Within r2SCAN, cubic In1 P1 (space group F-43m, #216) (under [100] uniaxial compressive stress) is found to have an E (small strain) of 60 GPa.
the post-reactive complex for In(CH3)3 + BCl3 → In(CH3)2Cl + BCl2CH3 (ligand exchange, gas phase) (spin-zero state) was studied in ωB97X-D3(BJ), where its In-C internuclear distance for the bond broken in going from reactants to products equals 3.95 angstrom, its In-C MBO (bond broken on reaction) equals 0.00, its B-Cl internuclear distance for the bond broken in going from reactants to products equals 1.97 angstrom, its B-Cl MBO (bond broken on reaction) equals 0.82, its In–Cl distance (bond formed in the reaction) equals 2.58 angstrom and its In-Cl MBO (bond formed on reaction) equals 0.43.
Within r2SCAN+rVV10, the etch step *Al + *OH + HF(g) → *Al-F + H2O(g) (HF turning OH into H2O; once the site has reacted with 1 HF) on pristine α-Al2O3(0001) (simulation cell with a 1.37 nm² cross-section parallel to the surface) (remark: a surface atom is also pulled from its site) is found to have a ΔE_ZPE for the reaction, from isolated reactants to isolated products of -0.04 eV.
Hf(NH2)(HF)F adsorbed on Hf/N-terminated HfN(100) was studied in optB88-vdW//rev-vdW-DF2 (remark: the same calculation in rev-vdW-DF2 missed its lab check; the program warned about an electronic state; some starts fell apart, so it may be short-lived), where its ΔE_form (ref. Hf(s), HF(g), NH3(g), H2(g)) equals -4.17 eV.